As3La2Pd4Te (C222), Sn atom occupying an As lattice site (5-fold site), substituted fraction x = 1/9 by PET-OMat-S (machine-learned potential) → energy of substitution 0.36 eV
YSc2Sb3 (I4/mmm), (100) surface, 4.2 Å film by DFT (LDA) → E_vac − E_CBM 4.05 eV
L12 Pd3V, Mg atom occupying a Pd lattice site, substituted fraction x = 1/24 by DFT (PBEsol) (remark: doubtful) → energy of substitution -0.08 eV
As2Cd (I4122), Pt atom occupying a Cd lattice site, substituted fraction x = 1/8 by hybrid DFT (HSE06) → computed largest eigenvalue gap in the neighborhood of the Fermi level 0.701 eV, computed HOMO-LUMO gap 0.701 eV; vs observed: undoped As2Cd (tetragonal, I4122): band gap 1.0 eV
Ru2PtAl3 (P4/mmm), (101) surface, 11.4 Å film by DFT (r2SCAN) → surface energy per unit area 2.57 J/m²
LaO2TeY (I4mm) by DFT (r2SCAN) → cell length a 4.024 Å, c-axis length 12.85 Å
Pd2Pt9Ti (P4/mmm), Cd atom occupying a Pd lattice site, substituted fraction x = 1/4 by hybrid DFT (HSE06) → energy of substitution -0.92 eV
MgO5TiZr (Cmc21), N atom occupying an O lattice site (site 5 of 5), with 3.33% nitrogen by GW (G0W0@r²SCAN) (remark: doubtful: the cells may be in different spin or electronic states, so their differences needn't come from the stated change) → computed largest eigenvalue gap in the neighborhood of the Fermi level 2.342 eV, computed HOMO-LUMO gap 2.342 eV